Calculated properties

ZrTl₂F₆(101̄0) slab in P3̄m1, trigonal, t_film = 10.5 Å | r2SCAN meta-GGA | VBM depth below vacuum: 7.51 eV
scandium sesquisulfide in P3̄m1, trigonal, isolated sheet, 2-layer | HSE06+D3 | VBM depth below vacuum: 7.64 eV
TiInTlF₆(010) slab in Cm, monoclinic, t_film = 9.1 Å | DFT (PBEsol) | VBM depth below vacuum: 6.70 eV
tungsten telluride in P6̄m2, hexagonal, isolated sheet, 1 ML | HSE06 hybrid DFT | VBM depth below vacuum: 4.96 eV